{"compound": "substitutional Br at the Ir site 0.6 Å below the Si-terminated IrSi(011) surface", "system": "axes b < a < c, Br relaxes off the site", "method": "RPBE on rescaled rev-vdW-DF2 geometries", "remark": "the same calculation in rev-vdW-DF2 missed its lab check on pure metals; metastable, as the impurity lies lower away from the site", "substitutional formation energy E_f (μ_Br from gaseous HBr minus 1/2 H2, μ_Ir from bulk solid Ir) [eV]": 0.64}
{"compound": "substitutional Cl at a lattice site 2.3 Å below the stepped Mo(321) surface", "method": "rev-vdW-DF2", "remark": "this method missed its lab check on pure metals", "substitutional formation energy E_f (μ_Cl from gaseous HCl minus 1/2 H2, μ_Mo from bulk solid Mo) [eV]": 3.67, "seg. energy (ref. like site at depth 4.0 Å, negative favors this site) [eV]": 0.06}
{"compound": "substitutional Hf impurity at a lattice site 4.4 Å beneath the (111) surface of Ir", "method": "BEEF-vdW on rescaled rev-vdW-DF2 geometries", "remark": "the same calculation in rev-vdW-DF2 missed its lab check on pure metals", "formation energy of substitutional Hf on the Ir site (referenced to the elemental solids) [eV]": -2.44}
{"compound": "single S_Al defect 2.3 Å beneath the Al-terminated (001) surface of θ-CuAl2", "system": "S relaxes off the site", "method": "BEEF-vdW on rescaled rev-vdW-DF2 geometries", "remark": "the same calculation in rev-vdW-DF2 missed its lab check on pure metals; metastable, as the impurity lies over 1 eV lower away from the site", "substitution energy ΔE_sub (S reservoir: H2S gas minus H2, Al reservoir: solid Al) [eV]": 0.69, "seg. energy (ref. like site at depth 4.7 Å, negative favors this site) [eV]": 0.01}
{"compound": "Sb in place of one Ru atom 0.2 Å below the Ru/Si-terminated CsCl-type RuSi(110) surface", "system": "Sb relaxes off the site", "method": "BEEF-vdW on rescaled rev-vdW-DF2 geometries", "remark": "the same calculation in rev-vdW-DF2 missed its lab check on pure metals; metastable, as the impurity lies lower away from the site", "formation energy of substitutional Sb at the Ru site relative to SbH3(g) − 3/2 H2(g) and Ru(s) [eV]": 0.06, "seg. energy (ref. like site at depth 4.2 Å, negative favors this site) [eV]": -4.13}
{"compound": "As substituting for one Si atom at a depth of 0.6 Å in Co/Si-terminated CoSi(100)", "method": "rev-vdW-DF2", "remark": "this method missed its lab check on pure metals; the clean slab may be magnetic", "formation energy of substitutional As at the Si site relative to AsH3(g) − 3/2 H2(g) and Si(s) [eV]": -0.27}
{"compound": "Ru substituting for one Co atom at a depth of 2.1 Å in Al/Co-terminated CoAl(110)", "method": "BEEF-vdW on rescaled rev-vdW-DF2 geometries", "remark": "the same calculation in rev-vdW-DF2 missed its lab check on pure metals", "Ru_Co defect formation energy (μ_Ru from solid Ru, μ_Co from ferromagnetic bulk Co) [eV]": -0.04, "seg. energy (ref. like site at depth 4.1 Å, negative favors this site) [eV]": 0.12}
{"compound": "Sb in place of one W atom 4.6 Å below the W(100) surface", "method": "BEEF-vdW on rescaled rev-vdW-DF2 geometries", "remark": "the same calculation in rev-vdW-DF2 missed its lab check on pure metals", "formation energy of substitutional Sb at the W site relative to SbH3(g) − 3/2 H2(g) and W(s) [eV]": 1.23}
{"compound": "substitutional Ru at the Al site 2.2 Å below the Al/Ir-terminated IrAl(110) surface", "method": "BEEF-vdW on rescaled rev-vdW-DF2 geometries", "remark": "the same calculation in rev-vdW-DF2 missed its lab check on pure metals", "formation energy of substitutional Ru on the Al site (referenced to the elemental solids) [eV]": 3.60, "seg. energy (ref. like site at depth 4.4 Å, negative favors this site) [eV]": -0.37}
{"compound": "Si-terminated Mo3Si(110) surface with one Si atom at 3.2 Å depth replaced by Ga", "method": "r²SCAN+rVV10 on rescaled rev-vdW-DF2 geometries", "remark": "the same calculation in rev-vdW-DF2 missed its lab check on pure metals", "formation energy of substitutional Ga at the Si site relative to GaH3(g) − 3/2 H2(g) and Si(s) [eV]": -1.05}
{"compound": "Cl in place of one Cu atom 4.1 Å below the Cu(111) surface", "method": "BEEF-vdW on rescaled rev-vdW-DF2 geometries", "remark": "the same calculation in rev-vdW-DF2 missed its lab check on pure metals", "substitutional formation energy E_f (μ_Cl from gaseous HCl minus 1/2 H2, μ_Cu from bulk solid Cu) [eV]": 2.23}
{"compound": "F in place of one Ni atom 1.4 Å below the Al-terminated NiAl(100) surface", "system": "F relaxes off the site", "method": "RPBE on rescaled rev-vdW-DF2 geometries", "remark": "the same calculation in rev-vdW-DF2 missed its lab check on pure metals; the clean slab may be magnetic; metastable, as the impurity lies over 1 eV lower away from the site", "substitutional defect formation energy E_f (F source: gaseous HF − ½ H2, Ni sink: ferromagnetic solid Ni) [eV]": 1.77}
{"compound": "substitutional B at a lattice site 4.5 Å below the stepped Rh(211) surface", "system": "B relaxes off the site", "method": "RPBE on rescaled rev-vdW-DF2 geometries", "remark": "the same calculation in rev-vdW-DF2 missed its lab check on pure metals", "formation energy of substitutional B at the Rh site relative to BH3(g) − 3/2 H2(g) and Rh(s) [eV]": 0.23}
{"compound": "W in place of one Ti atom 1.0 Å below the Si-terminated C54-TiSi2(111) surface", "system": "axes a < b < c", "method": "rev-vdW-DF2", "remark": "this method missed its lab check on pure metals; the clean surface is partly reconstructed", "formation energy of substitutional W on the Ti site (referenced to the elemental solids) [eV]": 0.83, "seg. energy (ref. like site at depth 4.7 Å, negative favors this site) [eV]": 0.01}
{"compound": "W substituting for one Si atom at a depth of 1.6 Å in Ni/Si-terminated NiSi(010)", "system": "axes b < a < c", "method": "rev-vdW-DF2", "remark": "this method missed its lab check on pure metals; a host atom moved far off its site; metastable, as a structure with a displaced host atom lies lower", "formation energy of substitutional W on the Si site (referenced to the elemental solids) [eV]": 2.11, "seg. energy (ref. like site at depth 5.0 Å, negative favors this site) [eV]": -1.12}
{"compound": "substitutional Ta impurity at a lattice site 2.4 Å beneath the (111) surface of Al", "method": "RPBE on rescaled rev-vdW-DF2 geometries", "remark": "the same calculation in rev-vdW-DF2 missed its lab check on pure metals", "formation energy of substitutional Ta on the Al site (referenced to the elemental solids) [eV]": -0.49, "seg. energy (ref. like site at depth 4.7 Å, negative favors this site) [eV]": 0.34}
{"compound": "substitutional Mo at the Zr site 1.1 Å below the Si-terminated ZrSi2(021) surface", "system": "axes c < a < b", "method": "rev-vdW-DF2", "remark": "this method missed its lab check on pure metals", "formation energy of substitutional Mo on the Zr site (referenced to the elemental solids) [eV]": 1.31, "seg. energy (ref. like site at depth 4.6 Å, negative favors this site) [eV]": -0.57}
{"compound": "Sn substituting for W in amorphous W4N", "system": "mean over sites", "method": "PBEsol on r²SCAN geometries", "remark": "not checked against measurements; a learned potential made the glass", "substitutional energy with respect to bulk tin and bulk tungsten [eV]": 0.98}
{"compound": "Cu in place of one Si atom 4.5 Å below the Si-terminated hexagonal MoSi2(10-11) surface", "method": "rev-vdW-DF2", "remark": "this method missed its lab check on pure metals", "formation energy of substitutional Cu on the Si site (referenced to the elemental solids) [eV]": 1.09}
{"compound": "Al-terminated Al3Ta(110) surface with one Al atom at 1.1 Å depth replaced by C", "system": "C relaxes off the site", "method": "rev-vdW-DF2", "remark": "this method missed its lab check on pure metals", "energy cost of replacing one aluminum atom by carbon, relative to gaseous CH4 less 2 H2 and to solid aluminum [eV]": 3.49, "seg. energy (ref. like site at depth 4.0 Å, negative favors this site) [eV]": 0.38}
{"compound": "W substituting for Ta in amorphous Ta50C25N25", "system": "mean over sites", "method": "r2SCAN", "remark": "not checked against measurements; a learned potential made the glass", "substitutional energy with respect to bulk tungsten and bulk tantalum [eV]": 1.29}
{"compound": "Rh on Ta's site in amorphous Ta50C25N25", "system": "mean over sites", "method": "PBEsol on r²SCAN geometries", "remark": "not checked against measurements; a learned potential made the glass", "substitutional energy with respect to bulk rhodium and bulk tantalum [eV]": 1.21}
{"compound": "Ti in place of one Si atom 1.5 Å below the Si-terminated CoSi2(111) surface", "method": "RPBE on rescaled rev-vdW-DF2 geometries", "remark": "the same calculation in rev-vdW-DF2 missed its lab check on pure metals; the thin clean slab is slightly more stable with its upper planes slid", "formation energy of substitutional Ti on the Si site (referenced to the elemental solids) [eV]": -0.19, "seg. energy (ref. like site at depth 6.1 Å, negative favors this site) [eV]": -0.02}
{"compound": "B substituting for one Ti atom at a depth of 1.1 Å in Si/Ti-terminated Ti5Si3(0001)", "system": "B relaxes off the site", "method": "BEEF-vdW on rescaled rev-vdW-DF2 geometries", "remark": "the same calculation in rev-vdW-DF2 missed its lab check on pure metals", "formation energy of substitutional B at the Ti site relative to BH3(g) − 3/2 H2(g) and Ti(s) [eV]": 2.13, "seg. energy (ref. like site at depth 3.8 Å, negative favors this site) [eV]": 0.04}